Calculated properties

We ran r²SCAN on GaAs (gallium arsenide) (F-43m) ([100] tensile test under a steady hydrostatic tensile preload of 2 GPa, otherwise free to deform, stress and strain zeroed after preloading) and found that its minimum eigenvalue of the acoustic tensor at 27.5% tensile strain is 6.5 GPa. When intermetallic RuAl (Pm-3m) (under equibiaxial tensile strain in the (110) plane, relaxed along the normal) is calculated with r²SCAN (remark: run without spin, though a magnetic state lies lower at the highest stress; past the first instability in r2SCAN), the ρv² of the softest acoustic branch as q → 0 (ε_biaxial = 8%) is 48.8 GPa and the ρv² of the softest acoustic branch as q → 0 (ε_biaxial = 10%) is 24.6 GPa. When Al (Fm-3m) ([111] tensile test at a constant confining pressure of 4 GPa, other stresses relaxed, stress and strain measured from the hydrostatically compressed state) is calculated with r²SCAN (remark: past the first instability in r2SCAN), the minimum eigenvalue of the acoustic tensor at 17.5% tensile strain is 4.8 GPa and the minimum eigenvalue of the acoustic tensor at 20% tensile strain is 0.0 GPa. When Ir (Fm-3m) ((111)[11-2] shear with a fixed superimposed hydrostatic pressure of 4 GPa, other stresses relaxed to their hydrostatic values, stress and strain in excess of the hydrostatic preload) is calculated with r²SCAN, the stiffness of the softest long-wavelength acoustic mode at a shear strain of 7% is 153.1 GPa and the stiffness of the softest long-wavelength acoustic mode at a shear strain of 10.5% is 100.8 GPa. We ran r²SCAN on Cu (Fm-3m) (under a constant hydrostatic pressure of 4 GPa, in tension along [111], other stresses relaxed, stress and strain counted from the hydrostatic state) and found that its minimum eigenvalue of the acoustic tensor at 10% tensile strain is 3.8 GPa. When Ru (P63/mmc) (in tension along [0001], other stresses relaxed) is calculated with r²SCAN, the minimum eigenvalue of the acoustic tensor at 5% tensile strain is 145.3 GPa.